compound	space group	system	theory	remark	result	expt.
Zr3CN	R-3, no. 148	-	DFT (PBE)	-	DOS within ~0.4 eV of E_F 0.598 states/eV per atom	-
TiPtSi2	Pmn21	-	SevenNet-l3i5 (machine-learned potential)	without LO-TO splitting	highest phonon wavenumber at q = 0 (without LO–TO splitting) 366 1/cm	-
SnSiO4	P2	-	SevenNet-0 (machine-learned potential)	-	bulk modulus 22 GPa	-
rock-salt VC	Fm-3m	(001) surface, 22.6 Å film	DFT (PBEsol)	-	calculated E_gap 0.0 eV	bulk VC (NaCl type, Fm-3m): band gap 0 eV (a metal, no gap)
full-Heusler Ga2IrLi(110)	-	4.3 Å film	DFT-LDA	-	DOS within ~0.2 eV of E_F 0.391 states/eV per atom	-
Hf-Au-Zn compound Hf4AuZn	C2/m, no. 12	(100)-oriented surface, 5.7 Å film	DFT (PBEsol)	-	surface energy 2.8 J/m²	-
B1 hafnium monocarbide(001)	-	9.3 Å film	RPBE	-	calculated E_gap 0.0 eV	-
Ag2As2S3Te3	Cm, no. 8	-	DFT (PBEsol)	-	mean interatomic distance between tellurium and its 2 nearest neighbouring atoms 2.725 Å	-
zirconium titanate(001)	C2/m, no. 12	19.4 Å film	AM05	-	IP 7.9 eV	-
scandium indium nitride (Sc2InN3)	P-3m1, no. 164	(10-10)-oriented surface, 11.1 Å film	DFT (PBE)	-	surface energy 2.6 J/m²	-
BiSb3S3Te3	-	tin dopant on an antimony site (Sn_Sb) (site 2 of 3) in a sheet, 1 in 6	LAK	doubtful: the moment doesn't fit the electron count, so bands are partly filled on this k-mesh	net spin magnetic moment per cell 0.778 μ_B; maximum local spin moment 0.160 μ_B	-
α-zirconium	P63/mmc, no. 194	-	DFT-LDA	-	DOS within ~0.4 eV of E_F 1.088 states/eV per atom	-
Ni-Ag compound Ni2Ag3	C2/m, no. 12	(100)-oriented surface, 7.6 Å film	PET-OMat-S (machine-learned potential)	-	surface energy 1.2 J/m²	-
hafnium titanium nitride (HfTi3N4)	Cmmm, no. 65	-	DFT (PBEsol)	-	DOS within ~0.4 eV of E_F 0.399 states/eV per atom	-
1T-SnSe2	P-3m1	sheet, 5 layers	PBE+D3(BJ)	-	electron affinity 5.3 eV	SnSe2 (P-3m1): electron affinity 5.18 eV (n-type)
Al2Lu2GeSi(100)	Imm2, no. 44	5.9 Å film	MACE-MPA-0 (machine-learned potential)	doubtful: the cell's symmetry or starting geometry may have kept it from a lower structure	surface energy 0.9 J/m²	-
bismuth aluminum sulfide (BiAlS3)	P3m1, no. 156	2D sheet, 1 layer	PBE+D4	-	ΔH_f -0.7 eV/atom	-
Hf4Sn2SiGeO16	Pmmm	-	MACE-MPA-0 (machine-learned potential)	-	average volume per atom 12 Å³ per atom	-
Pb2SeS	P4/mmm, no. 123	-	AM05	-	elastic Debye temperature θ_D 214.8 K	-
wurtzite aluminium phosphide(11-20)	P63mc, no. 186	7.8 Å film	HSE06 hybrid DFT	-	electron affinity 3.7 eV	-
Ca2SbBr(11-20)	P-6m2, no. 187	7.9 Å film	SCAN	-	calculated E_gap 1.4 eV	-
scandium aluminum nitride (Sc2AlN3)	I4/mmm, no. 139	neutral vacancy on the nitrogen sublattice (V_N) (next to 4 Al and 2 Sc), 30-atom cell	DFT-LDA	-	calculated maximum bandgap in the neighbourhood of the Fermi energy 0.454 eV; calculated E_gap (HOMO-LUMO) 0.000 eV	-
molybdenum indium telluride (Mo3InTe3)	P63/m, no. 176	-	DFT (PBE)	-	lattice constant a 9.637 Å; lattice parameter c 4.604 Å; density 7.044 g/cm^3; mean nearest-neighbor separation 2.869 Å; separation of the closest pair of atoms 2.653 Å	a = 9.342 Å
strontium nickel germanide (SrNi2Ge2)	I4/mmm, no. 139	(100)-oriented surface, 4.2 Å film	DFT (PBEsol)	-	vacuum work function 3.7 eV	-